[r2SCAN] Hf2ZrB6 [P6/mmm], Cu at infinite dilution: ΔH_sol(Cu) = 0.86 eV, enthalpy of solution of Cu at saturation = 1.12 eV, volume change per Cu solute atom = 9.4 Å3, heat of solution at saturation minus that from the element = 0.26 eV
[r2SCAN] HfTa3Ga2 [P4/mmm]: atomic volume = 17 Å³ per atom
[r2SCAN] LiBaAs [P-6m2]: atomic volume = 27 Å³ per atom
[r²SCAN+D4] LaBiOSe2 [P4/nmm]: atomic volume = 25 Å³ per atom